A (110) film of VIrCuGa (approximately 10 Å thick, with Au on the outermost Cu sites) was studied in HISS, where its calculated band gap equals 0.0 eV.
Within hybrid DFT (HSE06), W$_6$Ag (10$\bar{1}$1) (R$\bar{3}$) (thickness t = 7.8 Å) is found to have a calculated band gap of 0.0 eV.
Sc$_3$CP (Cmcm) was studied in HSE03, where its calculated band gap equals 0.0 eV.
Au$_8$Sn (110) (I4/mmm) (thickness t = 12.5 Å) was studied in PBEsol+D3(BJ)-ATM, where its calculated band gap equals 0.0 eV.